DFT results

With r²SCAN, we obtain for Ca3Al8 in Immm a spectral reflectance R(λ) at 450 nm of 62 %, a spectral reflectance R(λ) at 550 nm of 57 %, a spectral reflectance R(λ) at 633 nm of 56 % and a spectral reflectance R(λ) at 650 nm of 57 %. Calculations on LaCu4Si3 in #123 with r²SCAN yield a spectral reflectance R(λ) at 450 nm of 44 %, a spectral reflectance R(λ) at 550 nm of 38 %, a spectral reflectance R(λ) at 633 nm of 42 % and a spectral reflectance R(λ) at 650 nm of 46 %. With r²SCAN, we obtain for Heusler ScPd2Ga a spectral reflectance R(λ) at 450 nm of 34 %, a spectral reflectance R(λ) at 550 nm of 33 %, a spectral reflectance R(λ) at 633 nm of 58 % and a spectral reflectance R(λ) at 650 nm of 62 %. With r²SCAN, we obtain for PdCu5Au6 in Immm a spectral reflectance R(λ) at 450 nm of 51 %, a spectral reflectance R(λ) at 550 nm of 62 %, a spectral reflectance R(λ) at 633 nm of 66 % and a spectral reflectance R(λ) at 650 nm of 68 %.